Computed values

trigonal Sc₃MnAl₃Si₂ [P31m], Sb-for-Si substitution, 1-in-6 replacement by hybrid DFT (HSE06) (remark: not the ground state) -> mean density of states in a window of roughly ±0.4 eV centred on EF 0.386 states/eV per atom, spin polarisation in the vicinity of the Fermi level -11.49 %, largest atomic spin magnetic moment 3.497 μ_B
cubic LiScRhSb [F4̄3m], neutral Rh antisite on the Li site, vs. pure elements, 64 atoms/cell by hybrid DFT (HSE06) (remark: doubtful: it includes the strain energy of another functional's geometry) -> energy of formation 0.5 eV
ZrTi2Te6 [P-31m], sheet, 1 layer by PBEsol+DMFT -> largest screened d-shell local moment in the paramagnetic phase 0.118 μ_B, maximum equal-time d-shell moment 1.519 μ_B, quasiparticle mass enhancement 1/Z 1.129
SrPd2InSn, (100) film, about 9 Å thick (on the ordered crystal's own axes) by vdW-DF2 -> mean density of states in a window of roughly ±0.2 eV centred on EF 0.623 states/eV per atom
orthorhombic SrGaP [Pnma] by DFT (r2SCAN) -> formation energy -0.9 eV per atom
(001) monoclinic Ni₃Cu₄ surface [C2/m], film thickness 15.6 Å by r2SCAN+rVV10 -> magnetic moment per atom 0.2 μB per atom
Au2CuSnTe4 [I-42m], neutral H interstitial, 32-atom cell by DFT (r2SCAN) -> mean density of states in a window of roughly ±0.4 eV centred on EF 0.321 states/eV per atom
Cd4Zn2Se5Te [P3m1] by optB86b-vdW -> calculated highest occupied to lowest unoccupied eigenvalue gap 0.000 eV